Computed values

We ran r2SCAN+rVV10 on P-62m TaN(11-20) on R3c LiNbO3(11-20) and found that its shortest interatomic distance across the interface is 1.99 Å. We ran r2SCAN+rVV10 on Pmc21 InGaN2(100) [wurtzite (11-20)] on P21/c Ca3WO6(001) and found that its work of separation is 2.35 J/m^2, its shortest interatomic distance across the interface is 2.12 Å and its interfacial dipole energy is 1.96 eV. When monolayer CdBr2 stacked on monolayer ZrSSe is calculated with HSE06 with r2SCAN's spin-orbit shift, the calculated Eg(ZrSSe) is 1.38 eV and the calculated Eg(CdBr2) is 4.38 eV. When monolayer HfSeS stacked on monolayer HfSe2 is calculated with r2SCAN+rVV10, the interlayer binding energy is 13.6 meV/Å², the interlayer distance is 3.39 Å and the interface dipole potential step is -0.00537 eV. We ran r2SCAN with HSE06 band edges on a Cr/GaP (110) Schottky contact (remark: this method failed a lab check: a barrier's change between two contacts on one III–V crystal; this method failed a lab check: a barrier's change between two nitrides or other such compounds on Si or Ge) and found that its n-SBH is 0.850 eV and its p-SBH is 1.38 eV. Measurements on Cr on GaP find a Schottky barrier for electrons of 1.18 eV (300 K, n-type, highest reported value). When a Nb (110)/ZnAl2Se4 (100) stack is calculated with r2SCAN+rVV10 with HSE06 band edges (remark: this method failed a lab check: a barrier's change between two metals on one substrate), the n-SBH is 1.55 eV and the p-SBH is 1.68 eV. When ordered MoAs0.5P1.5 (Cm) is calculated with r2SCAN, the calculated density is 6.51 g cm⁻³, the formation energy ΔEcp relative to the most competing phases is 31 meV per atom, the cohesion energy is 4.53 eV atom⁻¹ and the total density of states (TDOS) at EF is 0.17 per eV per atom. We ran r2SCAN+rVV10 with HSE06 band edges on a film of Lu2Si2O7 (010) on tetragonal GeO2 (100), coincidence cell 2 and found that its valence band step from GeO2 to Lu2Si2O7 is 2.46 eV and its conduction band step from GeO2 to Lu2Si2O7 is 5.44 eV.